First-principles data

A (001) film of Rh3Ni4 (about 12 Å thick ({100} on the underlying cubic axes)) was studied in HSE06 (remark: doubtful), where its work function equals 4.81 eV.